When orthorhombic Ca2Sn3 (No. 71) is calculated with HISS, the volume is 29.7 Å³ per atom.